Computed values

| compound | theory | remark | result |
|---|---|---|---|
| amorphous Ge35Te46Se19 | r²SCAN+rVV10 | a learned potential made the glass; this method failed its lab check; its conductivities tend to be low | Allen-Feldman thermal conductivity (600 K) 0.136 W/(m K) |
| non-crystalline GeO2-Nb2O5-Ta2O5-HfO2 (molar ratio 40:17.3:16:26.7) | r²SCAN+rVV10 | a learned potential made the glass; this method failed its lab check; its conductivities tend to be low | Allen-Feldman thermal conductivity (100 K) 0.354 W/(m K); Allen-Feldman thermal conductivity (150 K) 0.469 W/(m K); Allen-Feldman thermal conductivity (200 K) 0.551 W/(m K); Allen-Feldman thermal conductivity (250 K) 0.611 W/(m K); Allen-Feldman thermal conductivity (400 K) 0.716 W/(m K); Allen-Feldman thermal conductivity (500 K) 0.752 W/(m K) |
| non-crystalline Si0.54N0.12H0.34 (2.168 g/cm3) | r²SCAN+rVV10 | a learned potential made the glass; this method failed its lab check; its conductivities tend to be low | Allen-Feldman thermal conductivity (600 K) 0.660 W/(m K) |
| amorphous Si25Te75 | r²SCAN+rVV10 | a learned potential made the glass; this method failed its lab check; its conductivities tend to be low | Allen-Feldman thermal conductivity (100 K) 0.102 W/(m K); Allen-Feldman thermal conductivity (150 K) 0.107 W/(m K); Allen-Feldman thermal conductivity (200 K) 0.109 W/(m K); Allen-Feldman thermal conductivity (250 K) 0.110 W/(m K); Allen-Feldman thermal conductivity (400 K) 0.112 W/(m K); Allen-Feldman thermal conductivity (500 K) 0.112 W/(m K) |
| amorphous Ge34As26Te40 | r²SCAN+rVV10 | a learned potential made the glass; this method failed its lab check; its conductivities tend to be low | Allen-Feldman thermal conductivity (100 K) 0.137 W/(m K); Allen-Feldman thermal conductivity (150 K) 0.144 W/(m K); Allen-Feldman thermal conductivity (200 K) 0.147 W/(m K); Allen-Feldman thermal conductivity (250 K) 0.149 W/(m K); Allen-Feldman thermal conductivity (400 K) 0.150 W/(m K); Allen-Feldman thermal conductivity (500 K) 0.151 W/(m K) |
| non-crystalline B34Si66 (2.258 g/cm3) | r²SCAN+rVV10 | a learned potential made the glass; this method failed its lab check; its conductivities tend to be low | Allen-Feldman thermal conductivity (600 K) 0.771 W/(m K) |
| non-crystalline S50Te35Ge15 | r²SCAN+rVV10 | a learned potential made the glass; this method failed its lab check; its conductivities tend to be low | Allen-Feldman thermal conductivity (100 K) 0.126 W/(m K); Allen-Feldman thermal conductivity (150 K) 0.134 W/(m K); Allen-Feldman thermal conductivity (200 K) 0.138 W/(m K); Allen-Feldman thermal conductivity (250 K) 0.140 W/(m K); Allen-Feldman thermal conductivity (400 K) 0.143 W/(m K); Allen-Feldman thermal conductivity (500 K) 0.143 W/(m K) |
| non-crystalline C0.66H0.34 (1.743 g/cm3) | r²SCAN+rVV10 | a learned potential made the glass; this method failed its lab check; its conductivities tend to be low | Allen-Feldman thermal conductivity (100 K) 0.344 W/(m K); Allen-Feldman thermal conductivity (150 K) 0.535 W/(m K); Allen-Feldman thermal conductivity (200 K) 0.703 W/(m K); Allen-Feldman thermal conductivity (250 K) 0.848 W/(m K); Allen-Feldman thermal conductivity (400 K) 1.15 W/(m K); Allen-Feldman thermal conductivity (500 K) 1.28 W/(m K) |
| non-crystalline Si0.9Ba0.1O0.67N0.82 | r²SCAN+rVV10 | a learned potential made the glass; this method failed its lab check; its conductivities tend to be low | Allen-Feldman thermal conductivity (100 K) 0.388 W/(m K); Allen-Feldman thermal conductivity (150 K) 0.605 W/(m K); Allen-Feldman thermal conductivity (200 K) 0.769 W/(m K); Allen-Feldman thermal conductivity (250 K) 0.893 W/(m K); Allen-Feldman thermal conductivity (400 K) 1.11 W/(m K); Allen-Feldman thermal conductivity (500 K) 1.19 W/(m K) |
| non-crystalline Si0.95H0.05 (2.404 g/cm3) | r²SCAN+rVV10 | a learned potential made the glass; this method failed its lab check; its conductivities tend to be low | Allen-Feldman thermal conductivity (100 K) 0.459 W/(m K); Allen-Feldman thermal conductivity (150 K) 0.603 W/(m K); Allen-Feldman thermal conductivity (200 K) 0.687 W/(m K); Allen-Feldman thermal conductivity (250 K) 0.737 W/(m K); Allen-Feldman thermal conductivity (400 K) 0.803 W/(m K); Allen-Feldman thermal conductivity (500 K) 0.821 W/(m K) |
| non-crystalline HfO2-ZrO2-BaO (molar ratio 40:40:20) | r²SCAN+rVV10 | a learned potential made the glass; this method failed its lab check; its conductivities tend to be low | Allen-Feldman thermal conductivity (600 K) 0.824 W/(m K) |
| non-crystalline HfO2-Al2O3-Y2O3-Ta2O5 (molar ratio 49.6:22.6:18:9.8) | r²SCAN+rVV10 | a learned potential made the glass; this method failed its lab check; its conductivities tend to be low | Allen-Feldman thermal conductivity (100 K) 0.390 W/(m K); Allen-Feldman thermal conductivity (150 K) 0.555 W/(m K); Allen-Feldman thermal conductivity (200 K) 0.682 W/(m K); Allen-Feldman thermal conductivity (250 K) 0.775 W/(m K); Allen-Feldman thermal conductivity (400 K) 0.929 W/(m K); Allen-Feldman thermal conductivity (500 K) 0.978 W/(m K) |